First-principles data

Formula	Space group	Functional	Result
Tl2GeS3	P-1	r2SCAN+rVV10	m<sub>e</sub>* at 14° from [01−1] 0.30 mₑ; m<sub>e</sub>* at 2° from [1−1−1] 0.68 mₑ; electron effective mass at 9° from the a axis 0.91 mₑ
alpha-Mn2V2O7	P-1	r2SCAN+U	m<sub>e</sub>* at 11° from [01−1] 3.5 mₑ; m<sub>e</sub>* at 28° from [1−10] 9.1 mₑ; m<sub>e</sub>* at 19° from [111] 18 mₑ
Ce7FeBr12	R-3	r2SCAN+rVV10	m<sub>e</sub>* (∥ ab) 14 mₑ; electron effective mass along the c axis 3.3 mₑ
RbCrP<sub>2</sub>Se<sub>5</sub>S<sub>2</sub>	C2	r2SCAN+rVV10	electron effective mass m<sub>e</sub>* along the b direction 2.0 mₑ; m<sub>e</sub>* at 10° from [10−1] 5.3 mₑ; m<sub>e</sub>* at 8° from [101] 11 mₑ
Ca<sub>2</sub>MgBi<sub>2</sub>	Cmc2<sub>1</sub>	r2SCAN+rVV10	a-axis electron effective mass 0.13 mₑ; electron effective mass along the c axis 0.83 mₑ; electron effective mass m<sub>e</sub>* along the b direction 0.90 mₑ
SnSb<sub>2</sub>O<sub>6</sub>	P-31m	r2SCAN meta-GGA	m<sub>e</sub>* (∥ ab) 0.40 mₑ; electron effective mass along the c axis 0.38 mₑ
Nd3RuO7	Amm2	r2SCAN meta-GGA	a-axis electron effective mass 0.95 mₑ; electron effective mass m<sub>e</sub>* along the b direction 3.8 mₑ; electron effective mass along the c axis 18 mₑ
Li<sub>2</sub>NiGaO<sub>4</sub>	P2/m	r2SCAN+U	m<sub>e</sub>* at 3° from [101] 1.7 mₑ; m<sub>e</sub>* at 2° from [10−1] 3.4 mₑ; electron effective mass m<sub>e</sub>* along the b direction 3.5 mₑ
La<sub>3</sub>YTi<sub>4</sub>O<sub>14</sub>	R-3m	r2SCAN meta-GGA	m<sub>e</sub>* (∥ ab) 1.3 mₑ; electron effective mass along the c axis 1.2 mₑ
AmTa<sub>2</sub>O<sub>7</sub>	C2/m	r2SCAN meta-GGA	electron effective mass m<sub>e</sub>* along the b direction 2.4 mₑ; a-axis electron effective mass 26 mₑ
C<sub>22</sub>H<sub>24</sub>CuN<sub>4</sub>O<sub>4</sub>	P-1	r2SCAN+rVV10	electron effective mass at 3° from the a axis 48 mₑ
Ca<sub>2</sub>As<sub>3</sub>	P2/c	r2SCAN meta-GGA	electron effective mass along a direction 6° from the reciprocal axis c* 0.17 mₑ; electron effective mass at 6° from the a axis 0.51 mₑ; electron effective mass m<sub>e</sub>* along the b direction 1.8 mₑ
AgV(SO<sub>4</sub>)<sub>2</sub>	C2/m	r2SCAN+U	electron effective mass m<sub>e</sub>* along the b direction 1.3 mₑ; CB effective mass m<sub>e</sub>* at 3° from the a* direction 9.6 mₑ
HoErAg<sub>2</sub>Se<sub>4</sub>	Cmm2	r2SCAN meta-GGA	a-axis electron effective mass 0.42 mₑ; electron effective mass along the c axis 0.47 mₑ; electron effective mass m<sub>e</sub>* along the b direction 0.48 mₑ
WMo<sub>3</sub>Se<sub>4</sub>S<sub>4</sub>	P-6m2	r2SCAN+rVV10	m<sub>e</sub>* (∥ ab) 0.43 mₑ
Na<sub>3</sub>TeO<sub>3</sub>F<sub>3</sub>	R3	r2SCAN meta-GGA	m<sub>e</sub>* (∥ ab) 0.77 mₑ; electron effective mass along the c axis 0.67 mₑ
Na<sub>2</sub>Si<sub>2</sub>Se<sub>5</sub>	Cmcm	r2SCAN+rVV10	a-axis electron effective mass 0.51 mₑ; electron effective mass m<sub>e</sub>* along the b direction 0.86 mₑ; electron effective mass along the c axis 1.7 mₑ
Tl<sub>3</sub>HoSc<sub>2</sub>Te<sub>6</sub>	C2/m	r2SCAN+rVV10	a-axis electron effective mass 0.53 mₑ; electron effective mass m<sub>e</sub>* along the b direction 0.60 mₑ; electron effective mass perpendicular to the ab plane 22 mₑ
Ca<sub>2</sub>ZnWO<sub>6</sub>	C2/m	r2SCAN meta-GGA	electron effective mass m<sub>e</sub>* along the b direction 1.1 mₑ; electron effective mass in a direction tilted 12 degrees from the c axis 5.8 mₑ; CB effective mass m<sub>e</sub>* at 12° from the a* direction 8.6 mₑ
Ba2Mn2F11	P32	r2SCAN+U	electron effective mass along the c axis 2.5 mₑ
CsCdGaF<sub>6</sub>	Imma	r2SCAN meta-GGA	electron effective mass m<sub>e</sub>* along the b direction 0.51 mₑ; a-axis electron effective mass 0.54 mₑ; electron effective mass along the c axis 0.55 mₑ
GdScH<sub>2</sub>Br<sub>4</sub>	P-6m2	r2SCAN+rVV10	m<sub>e</sub>* (∥ ab) 8.5 mₑ; electron effective mass along the c axis 11 mₑ
Tl<sub>2</sub>VBr<sub>5</sub>Cl	I4mm	r2SCAN+U+rVV10	m<sub>e</sub>* (∥ ab) 2.7 mₑ; electron effective mass along the c axis 1.8 mₑ
Na<sub>6</sub>ZrO<sub>5</sub>	I4mm	r2SCAN meta-GGA	m<sub>e</sub>* (∥ ab) 0.47 mₑ; electron effective mass along the c axis 0.50 mₑ
LaCrRuO<sub>6</sub>	P-1	r2SCAN+U	electron effective mass at 7° from the a axis 23 mₑ; electron effective mass along a direction 14° from the reciprocal axis c* 41 mₑ
Rb<sub>3</sub>DyTm<sub>2</sub>O<sub>6</sub>	C2/m	r2SCAN meta-GGA	a-axis electron effective mass 0.54 mₑ; electron effective mass m<sub>e</sub>* along the b direction 0.54 mₑ; electron effective mass perpendicular to the ab plane 0.65 mₑ
alpha-bismuth tetratitanate	-	r2SCAN meta-GGA	electron effective mass m<sub>e</sub>* along the b direction 0.71 mₑ; m<sub>e</sub>* at 2° from [101] 2.7 mₑ; m<sub>e</sub>* at 3° from [10−1] 9.4 mₑ
Tl2InGaSe4	I-4	r2SCAN+rVV10	m<sub>e</sub>* (∥ ab) 0.51 mₑ; electron effective mass along the c axis 0.80 mₑ
MnIn<sub>2</sub>Se<sub>2</sub>S<sub>2</sub>	C2	r2SCAN+rVV10	electron effective mass at 21° from the a axis 0.24 mₑ; electron effective mass along a direction 21° from the reciprocal axis c* 0.28 mₑ; electron effective mass m<sub>e</sub>* along the b direction 0.29 mₑ
Fr<sub>3</sub>Rb<sub>2</sub>Br<sub>5</sub>	C2/m	r2SCAN+rVV10	electron effective mass along a direction 15° from the reciprocal axis c* 0.37 mₑ; electron effective mass perpendicular to that direction 0.35 mₑ
LiY<sub>2</sub>PtO<sub>6</sub>	P2<sub>1</sub>/c	r2SCAN meta-GGA	electron effective mass m<sub>e</sub>* along the b direction 2.6 mₑ; electron effective mass along a direction 11° from the reciprocal axis c* 3.1 mₑ; electron effective mass at 11° from the a axis 6.6 mₑ
LiCuO2	C2/m	r2SCAN meta-GGA	electron effective mass m<sub>e</sub>* along the b direction 0.61 mₑ; electron effective mass perpendicular to the ab plane 0.69 mₑ; a-axis electron effective mass 7.3 mₑ